Simulation summary

Formula, System, Functional, Remark, Result
oxygen vacancy with incorporated hydrogen near the interface between amorphous HfO2 and the amorphous Al2O3 beneath it, 5.0 Å into the amorphous Al2O3 from interface 1, HISS, one site in one model; a metastable level in HSE06; the glass itself may hold the carrier; the same calculation in HSE06 missed its lab check, (+1/0) charge transition level above the VBM of amorphous HfO2 5.55 eV
oxygen vacancy with incorporated nitrogen near the interface between amorphous HfO2 and the amorphous SiO2 beneath it, 2.0 Å into the amorphous HfO2 from interface 1, r2SCAN, one site in one model; the glass itself may hold the carrier; the passivant doesn't stay bonded at the defect; a nearby site is lower; a lower state of another sort isn't counted; includes a wider rearrangement of the stack; the same calculation in HSE06 missed its lab check, (+4/+3) charge transition level above the VBM of amorphous HfO2 0.54 eV